Computed values

Compound & Symmetry & System & Theory & Calculated VBM–CBM gap [eV] \\
\hline
Mg-Sc-Al compound Mg$_{3}$Sc$_{4}$Al & No. 123 & (1 1 0) surface, thickness t = 7.4 Å & vdW-DF2 & 0.00 \\
PdNi2Al3 & P4/mmm & (101) surface, 5.5 Å film & HSE06 & 0.00 \\